Simulation summary

With r²SCAN+U, we obtain for LiMn₃O₄ [Cmmm, orthorhombic] a ρ of 4.86 g/cm3.

Calculations on CsLiCd₂Te₃ [Pmm2, orthorhombic] with r2SCAN yield a ρ of 5.06 g/cm3, a decomposition energy (negative if stable) of 65 meV/atom and an E_coh per atom of 2.47 eV atom⁻¹.

With r2SCAN, we obtain for Li₄CrS₂Br₃ [P3̄m1, trigonal] a ρ of 3.52 g/cm3, a decomposition energy (negative if stable) of 39 meV/atom and an E_coh per atom of 3.50 eV atom⁻¹.

With r2SCAN, we obtain for Hf₃Os₂Ge₃ [Cmcm, orthorhombic] a ρ of 13.66 g/cm3, a decomposition energy (negative if stable) of 129 meV/atom, an E_coh per atom of 6.41 eV atom⁻¹ and a total density of states (TDOS) at EF of 0.50 per eV per atom.

With r2SCAN, we obtain for Nb3Mn2Ge3O [P63/mcm] a ρ of 8.12 g/cm3, an E_coh per atom of 5.17 eV atom⁻¹ and a total density of states (TDOS) at EF of 0.476 per eV per atom.

With r2SCAN, we obtain for half-Heusler ThPtSn a ρ of 11.55 g/cm3 and an E_coh per atom of 6.14 eV atom⁻¹.

With r²SCAN+rVV10, we obtain for CsSnI3 [Pnma] a ρ of 4.61 g/cm3, a decomposition energy (negative if stable) of 15 meV/atom and an E_coh per atom of 2.78 eV atom⁻¹.

Calculations on Li₁₇Fe₆N₁₂ [I222, orthorhombic] with r2SCAN yield a ρ of 3.17 g/cm3, a decomposition energy (negative if stable) of 18 meV/atom, an E_coh per atom of 3.74 eV atom⁻¹ and a total density of states (TDOS) at EF of 0.14 per eV per atom.

Calculations on PrRhBi [Pnma, orthorhombic] with PBE yield a ρ of 10.24 g/cm3 and a total density of states (TDOS) at EF of 0.75 per eV per atom.

Calculations on BeGeN₂ [Pna2₁, orthorhombic] with PBE yield a ρ of 4.84 g/cm3, a decomposition energy (negative if stable) of -152 meV/atom and an E_coh per atom of 5.10 eV atom⁻¹.

Calculations on silver gallium selenide [R3̄m, rhombohedral] with PBE yield a ρ of 6.70 g/cm3, a decomposition energy (negative if stable) of 179 meV/atom, an E_coh per atom of 2.87 eV atom⁻¹ and a total density of states (TDOS) at EF of 0.35 per eV per atom. In the lab, AgGaSe2 (I-42d) shows a density of 5.76 g/cm³ and a cohesive energy of 3.651 eV per atom (mass spectrometry).

With r2SCAN, we obtain for Ag₂LaLuS₄ [P2₁, monoclinic] a ρ of 5.66 g/cm3 and an E_coh per atom of 4.76 eV atom⁻¹.

Calculations on MnV₅O₆ [Pmmm, orthorhombic] with r²SCAN+U yield a ρ of 5.48 g/cm3 and a decomposition energy (negative if stable) of 27 meV/atom.

Calculations on Rb₂MgMnF₆ [P4/mmm, tetragonal] with r²SCAN+U yield a ρ of 4.23 g/cm3 and a decomposition energy (negative if stable) of 1 meV/atom.

Calculations on MgAs4 [P41212] with r²SCAN+rVV10 yield a ρ of 4.65 g/cm3, a decomposition energy (negative if stable) of -43 meV/atom and an E_coh per atom of 3.11 eV atom⁻¹. Experimentally, it has a density of 4.62 g/cm³.

With r²SCAN+rVV10, we obtain for potassium tetrafluoroferrate(III) [Cmcm, orthorhombic] a ρ of 3.18 g/cm3, a decomposition energy (negative if stable) of -5 meV/atom and an E_coh per atom of 4.42 eV atom⁻¹.